Simulation summary

* HfTiSe3Te (P3m1), Bi substituting for Te, 1 in 4: DFT-LDA DOS within ~0.4 eV of EF 0.456 states/eV per atom
* Nb-Cu compound Nb4Cu3 (Cmmm), cobalt substituting for copper, substitution level 1/12: GGA-PBEsol DOS within ~0.4 eV of EF 0.909 states/eV per atom
* Ge4 Si5 Sn3 (Cm): DFT-LDA DOS within ~0.4 eV of EF 0.101 states/eV per atom
* strontium platinum gold germanide Sr2Pt3AuGe4 (P-4m2), neutral germanium monovacancy (site 2 of 3), 30-atom supercell: r2SCAN+SOC DOS within ~0.4 eV of EF 0.425 states/eV per atom
* Co-Ni-Cu-Al compound Co2NiCuAl4 (Amm2), neutral copper monovacancy, 32-atom supercell: HSE DOS within ~0.4 eV of EF 0.276 states/eV per atom
* Pd2CuSn (P4/mmm), neutral Sn-on-Pd antisite, 32-atom cell: GGA-PBEsol DOS within ~0.4 eV of EF 0.432 states/eV per atom
* strontium magnesium rhodium arsenide Sr2MgRh4As3 (C222), gold substituting for rhodium (site 2 of 3), substitution level 1/12: GGA-PBEsol DOS within ~0.4 eV of EF 0.579 states/eV per atom
* MgNiZn11 (P-1): GGA-PBEsol DOS within ~0.4 eV of EF 0.316 states/eV per atom
* δ-WN (P-6m2), lanthanum substituting for tungsten, 5.56% La doping: optPBE-vdW DOS within ~0.4 eV of EF 0.272 states/eV per atom
* magnesium palladium arsenide MgPd4As2 (P1): rev-vdW-DF2 DOS within ~0.4 eV of EF 0.404 states/eV per atom
* La3YBi4 (Cmmm): LAK DOS within ~0.4 eV of EF 0.139 states/eV per atom
* Au-Ag-Ga compound Au5AgGa (P4/mmm): HSE DOS within ~0.4 eV of EF 0.241 states/eV per atom
* niobium oxide NbO (Pm-3m), sulfur substituting for oxygen, substitution level 1/12: HSE DOS within ~0.4 eV of EF 0.269 states/eV per atom
* Pt-Cu compound PtCu3 (I4/mmm): r²SCAN DOS within ~0.4 eV of EF 0.345 states/eV per atom
* Nb5MoC6 (P-62m): GGA-PBEsol DOS within ~0.4 eV of EF 0.710 states/eV per atom, Hill shear modulus 124.3 GPa, E_VRH 327.6 GPa, maximum phonon frequency at Γ (simulation cell) 697.9 1/cm, energy relative to the composition-weighted average of MoC and NbC in their P-6m2 forms 8.058 meV atom⁻¹, Poisson's ratio (Hill) 0.318
* strontium cobalt copper phosphide Sr2CoCuP2 (P-6m2), neutral strontium monovacancy, 24-atom supercell: r²SCAN DOS within ~0.4 eV of EF 0.286 states/eV per atom, spin polarisation near the Fermi level -15.62 %, maximum site-projected spin moment 1.688 μ_B
* Mg-Ag-Bi compound MgAg6Bi (P-6m2), neutral silver monovacancy (site 2 of 2), 24-atom supercell: GGA-PBEsol DOS within ~0.4 eV of EF 0.328 states/eV per atom
* titanium tantalum niobium carbide TiTa3NbC5 (Cm), neutral tantalum monovacancy (site 3 of 3), 30-atom supercell: MS0 DOS within ~0.4 eV of EF 0.250 states/eV per atom
* hafnium gallium tin nitride Hf4GaSnN2 (P-6m2), neutral hafnium-on-gallium antisite defect, 32-atom supercell: mBEEF DOS within ~0.4 eV of EF 0.395 states/eV per atom
* Ru-Cu-Zn compound RuCu3Zn4 (P4/mmm): r²SCAN DOS within ~0.4 eV of EF 0.349 states/eV per atom
* Ni3 S2 Se2 Sn1 (C2), neutral sulfur monovacancy, 32-atom supercell: HSE DOS within ~0.4 eV of EF 0.548 states/eV per atom
* Mo-Cu-Al compound Mo3Cu4Al4 (Cm): HSE DOS within ~0.4 eV of EF 0.304 states/eV per atom
* lanthanum palladium gold antimonide La2Pd3AuSb4 (P-4m2), neutral antimony monovacancy (site 2 of 3), 30-atom supercell: GGA-PBEsol DOS within ~0.4 eV of EF 0.402 states/eV per atom
* Y-Fe-Ni compound Y3Fe8Ni (R-3m), neutral nickel-on-iron antisite defect (7-fold site), 36-atom supercell: GGA-PBEsol DOS within ~0.4 eV of EF 1.052 states/eV per atom, spin polarisation near the Fermi level -26.38 %, net spin magnetic moment per cell 46.35 μ_B, maximum site-projected spin moment 2.293 μ_B
* lanthanum zinc silicide LaZnSi (Cmcm): r²SCAN DOS within ~0.4 eV of EF 0.561 states/eV per atom, Hill shear modulus 62.24 GPa, E_VRH 148.8 GPa, Poisson's ratio (Hill) 0.195, polycrystalline longitudinal sound velocity 5.364 km s⁻¹, transverse acoustic velocity vT in polycrystalline form 3.302 km s⁻¹
* Sc2SnN (P63/mmc): v2-sregTM DOS within ~0.4 eV of EF 0.339 states/eV per atom
* Al2 C1 N1 Ta4 (P-3m1), sulfur substituting for nitrogen, substitution level 1/4: HSE12+SOC DOS within ~0.4 eV of EF 0.290 states/eV per atom
* Ba-Pt-Al compound BaPt2Al2 (I4/mmm), palladium substituting for platinum, 25% Pd doping: r²SCAN DOS within ~0.4 eV of EF 0.458 states/eV per atom
* rock-salt ScSe (Fm-3m), Ge substituting for Sc, 1 in 16: HSE DOS within ~0.4 eV of EF 0.454 states/eV per atom
* palladium chromium oxide PdCrO4 (I4_1md): r2SCAN+rVV10 DOS within ~0.4 eV of EF 0.262 states/eV per atom, spin polarisation near the Fermi level 94.06 %, maximum site-projected spin moment 1.886 μ_B
* Al2 As1 P1 (R-3m): MS-PBEl DOS within ~0.4 eV of EF 0.288 states/eV per atom
* Pd-In compound Pd2In (C2/m), neutral palladium monovacancy (next to 5 In and 7 Pd), 36-atom supercell: r2SCAN+D3(BJ) DOS within ~0.4 eV of EF 0.318 states/eV per atom